Computed values

Task: estimate the r2SCAN result for Ni2AuAg (space group Fm-3m).
Answer: total magnetic moment per atom 0.20 μ_B/atom

Task: estimate the rVV10 result for Re3 Se4 Te2 (space group P$\bar{3}$m1).
Answer: total magnetic moment per atom 0.32 μ_B/atom